DFT results

trigonal AgZn7Ga4 (P-3m1) was studied in r2SCAN, where its mean Bader basin volume (Ag) equals 17.7 Å³, its mean Bader basin volume (Zn) equals 14.8 Å³ and its mean Bader basin volume (Ga) equals 16.7 Å³.

monoclinic MnCrF4 (P2_1/c) was studied in r²SCAN+U, where its mean Bader basin volume (Mn) equals 10.2 Å³, its mean Bader basin volume (Cr) equals 10.9 Å³ and its mean Bader basin volume (F) equals 14.3 Å³.

Within r2SCAN, tetragonal YPtAu2 (I4/mmm) is found to have a mean Bader basin volume (Y) of 13.1 Å³, a mean Bader basin volume (Pt) of 21.4 Å³ and a mean Bader basin volume (Au) of 20.3 Å³.

Within r2SCAN, monoclinic BaZn2 (C2/c) is found to have a mean Bader basin volume (Ba) of 28.3 Å³ and a mean Bader basin volume (Zn) of 24.5 Å³.

Within r2SCAN, HfZrNi10 (Pmmm) is found to have a mean Bader basin volume (Hf) of 13.5 Å³, a mean Bader basin volume (Zr) of 13.6 Å³ and a mean Bader basin volume (Ni) of 12.2 Å³.

tetragonal ScHfRuCu (P4mm) was studied in r2SCAN, where its mean Bader basin volume (Sc) equals 10.9 Å³, its mean Bader basin volume (Hf) equals 13.8 Å³, its mean Bader basin volume (Ru) equals 23.0 Å³ and its mean Bader basin volume (Cu) equals 19.8 Å³.

Within r²SCAN+U, KCe(CO3)2 (C2/c) is found to have a mean Bader basin volume (K) of 19.8 Å³, a mean Bader basin volume (Ce) of 17.7 Å³, a mean Bader basin volume (C) of 3.2 Å³ and a mean Bader basin volume (O) of 16.3 Å³.

V5MnFe6 (Cmmm) was studied in r2SCAN, where its mean Bader basin volume (V) equals 10.6 Å³, its mean Bader basin volume (Mn) equals 12.3 Å³ and its mean Bader basin volume (Fe) equals 14.2 Å³.

monoclinic Ba6Te3SeS2 (C2/m) was studied in r²SCAN+rVV10, where its mean Bader basin volume (Ba) equals 29.0 Å³, its mean Bader basin volume (Te) equals 53.4 Å³, its mean Bader basin volume (Se) equals 44.2 Å³ and its mean Bader basin volume (S) equals 40.1 Å³.

Within r²SCAN+rVV10, rhombohedral Sr9As4S15 (R3m) is found to have a mean Bader basin volume (Sr) of 18.9 Å³, a mean Bader basin volume (As) of 20.6 Å³ and a mean Bader basin volume (S) of 31.0 Å³.

Within r2SCAN, rhombohedral Fr2KAl3F12 (R-3m) is found to have a mean Bader basin volume (Fr) of 39.1 Å³, a mean Bader basin volume (K) of 18.3 Å³, a mean Bader basin volume (Al) of 3.0 Å³ and a mean Bader basin volume (F) of 14.3 Å³.

Within r2SCAN, tetragonal Ti2MoRh (P4/mmm) is found to have a mean Bader basin volume (Ti) of 9.9 Å³, a mean Bader basin volume (Mo) of 20.1 Å³ and a mean Bader basin volume (Rh) of 20.7 Å³.

Within r2SCAN, monoclinic Y6CO3N2 (C2/m) is found to have a mean Bader basin volume (Y) of 13.6 Å³, a mean Bader basin volume (C) of 18.2 Å³, a mean Bader basin volume (O) of 14.4 Å³ and a mean Bader basin volume (N) of 15.8 Å³.

rhombohedral Sc2Rh3Si (R-3m) was studied in r2SCAN, where its mean Bader basin volume (Sc) equals 10.9 Å³, its mean Bader basin volume (Rh) equals 19.9 Å³ and its mean Bader basin volume (Si) equals 12.8 Å³.

La6P5Te (C2/m) was studied in r²SCAN+rVV10, where its mean Bader basin volume (La) equals 22.7 Å³, its mean Bader basin volume (P) equals 33.4 Å³ and its mean Bader basin volume (Te) equals 39.6 Å³.

monoclinic C10H10Cu3N4O12 (P2_1/c) was studied in r²SCAN+rVV10, where its mean Bader basin volume (Cu) equals 10.5 Å³, its mean Bader basin volume (C) equals 7.3 Å³, its mean Bader basin volume (O) equals 15.3 Å³, its mean Bader basin volume (N) equals 10.7 Å³ and its mean Bader basin volume (H) equals 2.3 Å³.